Simulation summary

## Mo3Al (Pm-3n), He migration by the interstitial mechanism, at the highest saddle for diffusion in three dimensions, He next to 3 Mo and 1 Al
r²SCAN results
minimum He-Mo distance: 1.83 Å
minimum He-Al distance: 1.92 Å
separation of the helium atom from the closest ideal He-neighboring molybdenum lattice site: 1.64 Å
jump length λ of the helium atom: 1.35 Å